Simulation summary

r2SCAN run on Ag substituting for Cu at the (112)[1-10] symmetric tilt grain boundary in θ-CuAl2, one solute atom per 0.83 nm² (remark: not checked against measurements) finished: min E_seg vs. substitutional solute in bulk CuAl2 (E_seg < 0: segregation favored) = -0.44 eV